| Crystal | Symmetry | Theory | Remark | ΔE (vs. Cmc21 phase) [meV atom⁻¹] |
|---|---|---|---|---|
| tin(II) oxide | Pmn21 | DFT-LDA | doubtful: it relaxed to a cell whose proportions differ from the given one's by over 8% | -7.51 |